Computed values

formula	space group	method	result
Cu3Pt	R-3m, #166	PBEsol	volume 12.5 Å³ per atom
MoNi3Ge2Si2	Pm	PBE	formation energy -0.24 eV per atom